Compound & Space group & Theory & c$_{33}$ [GPa] & c$_{44}$ [GPa] & c$_{66}$ [GPa] & lab value \\
\hline
hcp Zn & P63/mmc & PBE+D3 & 80.4 & 44.2 & 68.6 & C33 = 61 GPa (single crystal, 298 K, adiabatic), C44 = 38.3 GPa (hcp), C66 = 67 GPa (hcp, single crystal) \\
hcp Re & P63/mmc & rVV10 & 651 & 150 & 168 & C33 = 683 GPa (hexagonal, single crystal, 298 K), C44 = 168.5 GPa (hcp, single crystal, lowest temperature with data), C66 = 171.4 GPa (hexagonal, single crystal, 298 K) \\